{"compound": "gas-phase reaction HF + SiCl(OSiH3)3 → HCl + SiF(OSiH3)3", "system": "second reactant: a molecular model of a chloride; surface modeled: silica", "method": "transition-state theory with Eckart tunneling on r2SCAN-D4//ωB97X-D3(BJ)", "remark": "not checked against measurements", "base-10 logarithm of the limiting high-pressure rate constant k_∞ in cm³ molecule⁻¹ s⁻¹ at 100 °C": -28.7, "base-10 logarithm of the limiting high-pressure rate constant k_∞ in cm³ molecule⁻¹ s⁻¹ at 200 °C": -25.6, "base-10 logarithm of the limiting high-pressure rate constant k_∞ in cm³ molecule⁻¹ s⁻¹ at 300 °C": -23.6, "base-10 logarithm of the limiting high-pressure rate constant k_∞ in cm³ molecule⁻¹ s⁻¹ at 400 °C": -22.1}
{"compound": "gas-phase reaction Hf(CH3CH(CH3)O)4 + SiH3OH → Hf(CH3CH(CH3)O)3(OSiH3) + CH3CH(CH3)OH", "system": "second reactant: a molecular model of a lone silanol, in its smallest model; surface modeled: silica", "method": "transition-state theory with Eckart tunneling on r2SCAN-D4//ωB97X-D3(BJ)", "remark": "not checked against measurements; overstated, as the saddle lies below the reactants", "base-10 logarithm of the limiting high-pressure rate constant k_∞ in cm³ molecule⁻¹ s⁻¹ at 100 °C": -11.2, "base-10 logarithm of the limiting high-pressure rate constant k_∞ in cm³ molecule⁻¹ s⁻¹ at 200 °C": -12.4, "base-10 logarithm of the limiting high-pressure rate constant k_∞ in cm³ molecule⁻¹ s⁻¹ at 300 °C": -13.2, "base-10 logarithm of the limiting high-pressure rate constant k_∞ in cm³ molecule⁻¹ s⁻¹ at 400 °C": -13.7}
{"compound": "addition reaction Ir(acac)(g) + NH3(g) → IrH(acac)(NH2)(g)", "system": "acac: acetylacetonate", "method": "transition-state theory with Eckart tunneling on r2SCAN-D4//ωB97X-D3(BJ)", "remark": "the same calculation in ωB97M-V missed its lab check on rates; in ωB97M-V at 300 °C it's limited by collisions, so only an upper bound; overstated, as the saddle lies below the reactants; may be far slower at low pressure", "base-10 logarithm of the limiting high-pressure rate constant k_∞ in cm³ molecule⁻¹ s⁻¹ at 100 °C": -9.3, "base-10 logarithm of the limiting high-pressure rate constant k_∞ in cm³ molecule⁻¹ s⁻¹ at 200 °C": -9.2, "base-10 logarithm of the limiting high-pressure rate constant k_∞ in cm³ molecule⁻¹ s⁻¹ at 300 °C": -9.2, "base-10 logarithm of the limiting high-pressure rate constant k_∞ in cm³ molecule⁻¹ s⁻¹ at 400 °C": -9.1}
{"compound": "formation of Rh(SiH3)2Cl(PF3)2 from RhCl(PF3)2 and Si2H6 by gas-phase oxidative addition", "method": "transition-state theory with Eckart tunneling on PBE0-D3(BJ)//ωB97X-D3(BJ)", "remark": "the same calculation in ωB97M-V missed its lab check on rates; in ωB97M-V at 300 °C it's limited by collisions, so only an upper bound; overstated, as the saddle lies below the reactants; may be far slower at low pressure", "base-10 logarithm of the limiting high-pressure rate constant k_∞ in cm³ molecule⁻¹ s⁻¹ at 100 °C": -9.5, "base-10 logarithm of the limiting high-pressure rate constant k_∞ in cm³ molecule⁻¹ s⁻¹ at 200 °C": -9.5, "base-10 logarithm of the limiting high-pressure rate constant k_∞ in cm³ molecule⁻¹ s⁻¹ at 300 °C": -9.4, "base-10 logarithm of the limiting high-pressure rate constant k_∞ in cm³ molecule⁻¹ s⁻¹ at 400 °C": -9.4}
{"compound": "Rh(CH2CHCH2)(CO)2 + BH3 → RhH(CO)2 + BH2CH2CHCH2 (gas-phase ligand exchange)", "method": "transition-state theory with Eckart tunneling on ωB97M-V//ωB97X-D3(BJ)", "remark": "not checked against measurements; in ωB97M-V at 300 °C it's limited by the products' separation, so only an upper bound; overstated, as the saddle lies below the reactants", "base-10 logarithm of the limiting high-pressure rate constant k_∞ in cm³ molecule⁻¹ s⁻¹ at 100 °C": -19.5, "base-10 logarithm of the limiting high-pressure rate constant k_∞ in cm³ molecule⁻¹ s⁻¹ at 200 °C": -16.8, "base-10 logarithm of the limiting high-pressure rate constant k_∞ in cm³ molecule⁻¹ s⁻¹ at 300 °C": -15.0, "base-10 logarithm of the limiting high-pressure rate constant k_∞ in cm³ molecule⁻¹ s⁻¹ at 400 °C": -13.7}
{"compound": "gas-phase protolysis Cu(acac)2 + HCl → Cu(acac)Cl + Hacac", "system": "Hacac: acetylacetone (enol), acac: acetylacetonate", "method": "transition-state theory with Eckart tunneling on r2SCAN-D4//ωB97X-D3(BJ)", "remark": "the same calculation in ωB97M-V missed its lab check on rates", "base-10 logarithm of the limiting high-pressure rate constant k_∞ in cm³ molecule⁻¹ s⁻¹ at 100 °C": -17.0, "base-10 logarithm of the limiting high-pressure rate constant k_∞ in cm³ molecule⁻¹ s⁻¹ at 200 °C": -16.1, "base-10 logarithm of the limiting high-pressure rate constant k_∞ in cm³ molecule⁻¹ s⁻¹ at 300 °C": -15.5, "base-10 logarithm of the limiting high-pressure rate constant k_∞ in cm³ molecule⁻¹ s⁻¹ at 400 °C": -15.1}
{"compound": "gas-phase abstraction pathway from SiCl4 + SiH3 to SiCl3 + SiH3Cl", "method": "transition-state theory with Eckart tunneling on PBE0-D3(BJ)//ωB97X-D3(BJ)", "base-10 logarithm of the limiting high-pressure rate constant k_∞ in cm³ molecule⁻¹ s⁻¹ at 100 °C": -19.5, "base-10 logarithm of the limiting high-pressure rate constant k_∞ in cm³ molecule⁻¹ s⁻¹ at 200 °C": -18.0, "base-10 logarithm of the limiting high-pressure rate constant k_∞ in cm³ molecule⁻¹ s⁻¹ at 300 °C": -16.9, "base-10 logarithm of the limiting high-pressure rate constant k_∞ in cm³ molecule⁻¹ s⁻¹ at 400 °C": -16.1}
{"compound": "addition channel of the gas-phase VOCl3 + CH3OH reaction leading to V(CH3O)(OH)Cl3", "method": "transition-state theory with Eckart tunneling on CCSD(T)//ωB97X-D3(BJ)", "remark": "not checked against measurements; may be far slower at low pressure; its basis overbinds saddles with such heavy atoms, so the barrier is probably too low", "base-10 logarithm of the limiting high-pressure rate constant k_∞ in cm³ molecule⁻¹ s⁻¹ at 100 °C": -32.2, "base-10 logarithm of the limiting high-pressure rate constant k_∞ in cm³ molecule⁻¹ s⁻¹ at 200 °C": -28.5, "base-10 logarithm of the limiting high-pressure rate constant k_∞ in cm³ molecule⁻¹ s⁻¹ at 300 °C": -26.0, "base-10 logarithm of the limiting high-pressure rate constant k_∞ in cm³ molecule⁻¹ s⁻¹ at 400 °C": -24.3}